Computed values

WC predicts that Mg₃Y₂Sc intermetallic in No. 123 (remark: without LO-TO splitting) has a highest-frequency Γ mode without LO–TO splitting of 250 cm-1.
r2SCAN gives Sc2AgF8 in C2/m (remark: without LO-TO splitting) a highest-frequency Γ mode without LO–TO splitting of 542 cm-1.
rVV10 gives lithium hafnium chloride in No. 148 (remark: without LO-TO splitting) a highest-frequency Γ mode without LO–TO splitting of 318 cm-1.
PBEsol predicts that NbWTa2Si4 in Pmm2 (remark: doubtful: it relaxed to a cell whose proportions differ from the given one's by over 8%; without LO-TO splitting) has a highest-frequency Γ mode without LO–TO splitting of 425 cm-1.
r2SCAN predicts that titanium(IV) nitride in No. 62 (remark: without LO-TO splitting) has a highest-frequency Γ mode without LO–TO splitting of 805 cm-1.
PET-OMat-S (machine-learned potential) predicts that Cs4Cu3Ag in Pmm2 (-1% biaxial strain in the (001) plane) (remark: without LO-TO splitting) has a highest-frequency Γ mode without LO–TO splitting of 187 cm-1.
AM05 gives BaSrNb₂O₆ (barium strontium niobium oxide) in No. 225 (at 10 GPa) (remark: without LO-TO splitting) a highest-frequency Γ mode without LO–TO splitting of 807 cm-1.
rVV10 gives VWSe₃Te in No. 156 (remark: without LO-TO splitting) a highest-frequency Γ mode without LO–TO splitting of 319 cm-1.
MACE-MPA-0 (machine-learned potential) gives HfTaNbC₂ (hafnium tantalum niobium carbide) in No. 44 (-2% biaxial strain in the (001) plane) (remark: without LO-TO splitting) a highest-frequency Γ mode without LO–TO splitting of 654 cm-1.
LDA predicts that AgI3 in R-3m (remark: without LO-TO splitting) has a highest-frequency Γ mode without LO–TO splitting of 139 cm-1.
LDA gives MnAl in Pm-3m (remark: without LO-TO splitting) a highest-frequency Γ mode without LO–TO splitting of 356 cm-1.
PBEsol gives Ba2ScBiO6 in R-3 (+2% biaxial strain in the (0001) plane) (remark: without LO-TO splitting) a highest-frequency Γ mode without LO–TO splitting of 662 cm-1.